formula; space group; method; calculated band gap [eV]
VCrAl; I4mm; DFT-HSE06; 0.86